Computed values

Within transition-state theory on HSE06-D3(BJ)//r2SCAN+rVV10, methoxo(methyl)bis(methylcyclopentadienyl)hafnium adsorbed on a full inhibitor layer of trimethoxy(propyl)silane (bound by Si(nPr)(OMe)3 + H* → SiC5H13O2* + CH4O; 2.8 per nm²), less one molecule per cell, on amorphous SiO2 with 4.1 OH/nm² (in-plane cell area 1.45 nm²) (remark: not checked against measurements; one patch of a glass that a learned potential made; the slab has a lower form; with estimated vibrations) is found to have a Arrhenius activation energy of molecular desorption (250 °C) of 0.79 eV, a log10 of the rate constant of molecular desorption in s⁻¹ (150 °C) of 9.3, a log10 of the rate constant of molecular desorption in s⁻¹ (250 °C) of 11.1 and a log10 of the rate constant of molecular desorption in s⁻¹ (350 °C) of 12.3.